{"compound": "SbGa3P4", "space_group": "P3m1", "method": "PET-OMat-S (machine-learned potential)", "elastic constant C11 [GPa]": 108.0, "elastic constant C12 [GPa]": 36.92, "elastic constant C13 [GPa]": 26.91, "elastic constant C33 [GPa]": 110.7, "elastic constant C44 [GPa]": -23.15}
{"compound": "MgTa2Sn", "space_group": "P4/mmm", "method": "PET-MAD-S 1.6 (machine-learned potential)", "elastic constant C11 [GPa]": 171.1, "elastic constant C12 [GPa]": 184.0, "elastic constant C13 [GPa]": 73.89, "elastic constant C33 [GPa]": 229.5, "elastic constant C44 [GPa]": 78.64}
{"compound": "La4Cd3Ga", "space_group": "R-3m", "method": "PET-OMAD-S (machine-learned potential)", "elastic constant C11 [GPa]": 69.32, "elastic constant C12 [GPa]": 47.38, "elastic constant C13 [GPa]": 28.86, "elastic constant C33 [GPa]": 91.10, "elastic constant C44 [GPa]": 2.39}
{"compound": "Ba2AgCu2", "space_group": "R-3m", "method": "DFT-PBEsol", "elastic constant C11 [GPa]": 50.02, "elastic constant C12 [GPa]": 34.56, "elastic constant C13 [GPa]": 1.92, "elastic constant C33 [GPa]": 27.46, "elastic constant C44 [GPa]": -7.38, "directionally averaged bare plasma frequency [eV]": 3.094}
{"compound": "Cs2PdCuCl6", "space_group": "I4/mmm", "method": "DFT-PBEsol", "remark": "doubtful: the cell is unstable against strain in DFT", "elastic constant C11 [GPa]": 50.55, "elastic constant C12 [GPa]": 11.43, "elastic constant C13 [GPa]": 13.49, "elastic constant C33 [GPa]": 54.85, "elastic constant C44 [GPa]": 21.33}
{"compound": "CaGa2P2O7", "space_group": "R32", "method": "DFT-PBEsol", "remark": "doubtful: the cell is unstable against strain in DFT", "elastic constant C11 [GPa]": 91.81, "elastic constant C12 [GPa]": 122.2, "elastic constant C13 [GPa]": 43.81, "elastic constant C33 [GPa]": 107.0, "elastic constant C44 [GPa]": 10.59}
{"compound": "GeSi10C", "space_group": "P3m1", "method": "GFN1-xTB (tight binding)", "elastic constant C11 [GPa]": -503.5, "elastic constant C12 [GPa]": 758.2, "elastic constant C13 [GPa]": 66.42, "elastic constant C33 [GPa]": 193.7, "elastic constant C44 [GPa]": -112.6}
{"compound": "LaLuCu2O2Se2", "space_group": "P4mm", "method": "MACE-MPA-0 (machine-learned potential)", "elastic constant C11 [GPa]": 134.7, "elastic constant C12 [GPa]": 24.34, "elastic constant C13 [GPa]": 34.81, "elastic constant C33 [GPa]": 73.07, "elastic constant C44 [GPa]": -61.83}
{"compound": "Na2MgSiSe4", "space_group": "I-42m", "method": "MACE-MPA-0 (machine-learned potential)", "elastic constant C11 [GPa]": 31.08, "elastic constant C12 [GPa]": 27.33, "elastic constant C13 [GPa]": 14.34, "elastic constant C33 [GPa]": 87.81, "elastic constant C44 [GPa]": 0.09}
{"compound": "AuBeAs", "space_group": "P63mc", "method": "PET-MAD-S 1.6 (machine-learned potential)", "elastic constant C11 [GPa]": 128.7, "elastic constant C12 [GPa]": 163.2, "elastic constant C13 [GPa]": 50.95, "elastic constant C33 [GPa]": 92.12, "elastic constant C44 [GPa]": 24.50}
{"compound": "Cd2AgSn", "space_group": "F-43m", "method": "PET-OMAD-S (machine-learned potential)", "remark": "doubtful: the cell is unstable against strain in DFT", "elastic constant C11 [GPa]": 52.37, "elastic constant C12 [GPa]": 73.93, "elastic constant C44 [GPa]": 2.88}
{"compound": "PtCu2Al", "space_group": "F-43m", "method": "MACE-MPA-0 (machine-learned potential)", "elastic constant C11 [GPa]": 145.5, "elastic constant C12 [GPa]": 157.2, "elastic constant C44 [GPa]": 84.15}